Calculated properties

Task: estimate the r2SCAN+rVV10 result for tricarbonyl(trimethylenemethane)ruthenium adsorbed on SiO2(101) in the α-cristobalite phase functionalized with Si-H groups at 4.9 nm⁻² (1.63 nm² surface unit cell).
Answer: nearest molecule-to-surface H-H distance 2.33 angstrom and q_Bader of the adsorbed molecule -0.01 e